At the r²SCAN+rVV10 level, RbAuF6 (space group R-3) shows a magnetic moment of 0.00 μB per atom. At the r²SCAN+U+rVV10 level, Mg₂NiReO₆ (space group R3) shows a formation energy of -2.15 eV per atom. According to DFT (r2SCAN), Ni3FeS4 (space group P-3m1) has a volume of 14.3 Å³ per atom. At the DFT (r2SCAN) level, CdInBr₃ (space group Cmcm) shows an electronic permittivity by r2SCAN of 4.94. At the DFT (r2SCAN) level, C15 GdAl₂ shows a shear modulus of 68 GPa and a Young's modulus of 161 GPa. According to diffusion Monte Carlo on cohesion (with LDA's fixed nodes, against r²SCAN), CsICl₂ (space group R3̄m) has a correction by diffusion Monte Carlo to the cohesive energy of 0.04 eV per atom. At the hybrid DFT (HSE06) level, BaCdOS (space group Cmcm) shows a calculated band gap of 2.78 eV. At the DFT (r2SCAN) level, Ba₂BN₂H₃ (space group Cm) shows a magnetic moment of 0.00 μB per atom.